Ga4Pd2NiSr (space group R-3m) / DFT (r2SCAN) / reflectance (450 nm): 47 % / reflectance (550 nm): 54 % / reflectance (633 nm): 53 % / reflectance (650 nm): 55 %
AlGaCuMg3Y3 (space group P-6) / DFT (r2SCAN) / nearest neighbours (Mg–Cu): 2.79 Å / nearest neighbours (Mg–Ga): 2.85 Å / nearest neighbours (Mg–Al): 2.87 Å / nearest neighbours (Y–Cu): 3.04 Å
Dy5Si3C (space group P63/mcm) / DFT (r2SCAN) / field gradient Vzz (Si): 3.96 ×10²¹ V/m² / field gradient's asymmetry (Si): 0.22 / field gradient Vzz (C): -1.20 ×10²¹ V/m² / field gradient's asymmetry (C): 0.00
NbZr4N4 (space group I4/m) / DFT (r2SCAN) / calculated band gap: 0.00 eV